At the r2SCAN+rVV10 level, the band of the Hf-Cl stretch of Cl bonded to Hf (mixed with the Hf-O stretch of OH bonded to Hf and Sn; one mode per cell) at the reacting site after the step Sn-O-H* + HfCl4 → Sn-O-HfCl3* + HCl (earlier: SnCl4 binds at O-H and loses Cl as HCl, then H2O replaces the grafted group's Cl with OH, releasing HCl (three times)) on Q³ α-cristobalite SiO<sub>2</sub>(101) surface (4.9 SiOH nm⁻²) (1.6 nm² cell) (remark: the product may have lower forms; less sure, as it couples to atoms that were held) shows a band composition (share of the assigned motion) of 51 %.